First-principles data

amorphous 4:2:3 indium-gallium-zinc oxide, O atom (bonded to 1 In, 1 Ga and 1 Zn at 1.82 to 2.11 Å), pristine, quenched model 6 by LAK on r2SCAN geometries (remark: such values missed their lab check; a learned potential made the glass) → ¹⁷O quadrupole coupling constant (C_Q) 4.12 MHz
amorphous InGaZnO4, O atom (bonded to 2 In and 1 Ga; to 3 In and 1 Ga without the defect; 2.89 Å from the defect) at an O vacancy holding one H (charge -1; as H on metal; the missing O was bonded to 1 In, 2 Ga and 1 Zn; nearest metals Ga at 2.0 Å, Zn at 2.0 Å, Ga at 2.2 Å, In at 2.4 Å and Zn at 3.3 Å) by HSE06 on r2SCAN geometries (remark: such values missed their lab check; a learned potential made the glass; it may ionize in a larger cell; metals trap two of the electrons, and in HSE06 such forms are almost never as stable as charge +1) → ¹⁷O quadrupole coupling constant (C_Q) -5.08 MHz
amorphous In-Ga-Zn oxide (In:Ga:Zn = 1:1:2), O atom (bonded to 2 In, 1 Ga and 1 Zn at 1.87 to 2.44 Å), defect-free, quenched sample 5 by r2SCAN meta-GGA (remark: such values missed their lab check; a learned potential made the glass) → ¹⁷O quadrupole coupling constant (C_Q) 4.77 MHz, quadrupolar asymmetry parameter ηQ 0.58
amorphous Ga-Zn oxide (Ga:Zn = 5:1), O atom (bonded to 2 Ga and 2 Zn; 3.25 Å from the defect) at interstitial H (charge +1; as a hydroxyl; nearest metals Ga at 2.5 Å, Zn at 2.6 Å, Ga at 2.8 Å, Ga at 3.4 Å and Zn at 3.5 Å) by HSE06 on r2SCAN geometries (remark: such values missed their lab check; a learned potential made the glass; includes a lasting rearrangement of the glass) → ¹⁷O quadrupole coupling constant (C_Q) 2.41 MHz